formula  symmetry  case  method  result
hexagonal lithium strontium zinc arsenide LiSr2Zn2As3  P6_3/mmc, no. 194  (0001)-oriented surface  r2SCAN+rVV10  surface energy γ 0.67 J m-2
monoclinic cesium tin telluride Cs4Sn2Te7  C2, no. 5  -  r2SCAN+rVV10  shear modulus 4 GPa; Young's modulus 10 GPa